First-principles data

## ordered ZnS0.25Se0.5Te0.25 (space group Pmm2), uniaxial strain ∥ [100]: -2%
DFT (PBE) results
electron effective mass: 0.11 m₀

## ScPbPI2 (space group P-6m2)
rVV10 results
electron effective mass: 0.87 m₀

## ordered AlAs0.5Sb0.5 (space group R3m)
DFT (PBE) results
electron effective mass: 0.09 m₀

## polar orthorhombic ZrO2
DFT (PBEsol) results
remark: doubtful
electron effective mass: 1.92 m₀

## CrAlO2Cl2 (space group Pmm2)
LDA+U results
remark: doubtful
electron effective mass: 1.27 m₀

## CsAlHf2S5O (space group Amm2)
DFT (PBE) results
remark: doubtful
electron effective mass: 0.65 m₀

## LaTaO4 (space group P-4m2), on the lattice of LuTaO4
DFT (PBEsol) results
electron effective mass: 0.71 m₀

## PtBrCl (space group Cc), +1.5% (010) biaxial strain
DFT-LDA results
electron effective mass: 0.58 m₀

## Sc2O2Se (space group I4/mmm), external pressure of 5 GPa
DFT (PBE) results
electron effective mass: 3.31 m₀

## K4AgAlSn2 (space group C2/m)
revPBE results
electron effective mass: 0.31 m₀

## ordered CuIn0.5Ga0.5O2 (space group P-3m1), external pressure of 3 GPa
PW91 results
electron effective mass: 0.47 m₀

## KInP2S7 (space group C2), -1.5% (001) biaxial strain
DFT (PBEsol) results
electron effective mass: 1.14 m₀

## ordered CdSe0.2Te0.8 (space group I-4), uniaxial strain ∥ [110]: +1.5%
DFT-LDA results
electron effective mass: 0.04 m₀

## Ga4Te2SeS (space group Cm)
DFT-LDA results
electron effective mass: 0.30 m₀

## ScInGa2O6 (space group R3), -0.75% (0001) biaxial strain
DFT (PBEsol) results
electron effective mass: 0.29 m₀

## CdSc2S4 (space group I-4), in the CdAl2S4 lattice
DFT (PBE) results
electron effective mass: 1.31 m₀